Q: What does PET-OMAD-S+D3(BJ) (machine-learned potential) give for monoclinic ordered PbHf0.75Zr0.25S3 [Pm]?
A: The bulk modulus is 39 GPa.

Q: What does SevenNet-0 (machine-learned potential) give for orthorhombic ordered W0.5Mo0.5Si2 [Cmmm]?
A: The bulk modulus is 213 GPa.

Task: estimate the PET-OMat-S (machine-learned potential) result for monoclinic Ni3Fe2Mn [P2/m].
Answer: bulk modulus 119 GPa

Q: What does GGA-PBEsol give for Mn2CdSi [P4/mmm]?
A: The bulk modulus is 147 GPa.

Q: What does MACE-MPA-0 (machine-learned potential) give for orthorhombic Mo2WTa3 [Amm2]?
A: The bulk modulus is 284 GPa.

Task: estimate the MACE-MPA-0 (machine-learned potential) result for orthorhombic CoFe3Y2B4 [C222].
Answer: bulk modulus 143 GPa

Task: estimate the GGA-PBEsol result for MgHgIn4S8 [F-43m].
Answer: bulk modulus 71 GPa

Q: What does GGA-PBE give for orthorhombic FeVB2 [Amm2]?
A: The bulk modulus is 265 GPa.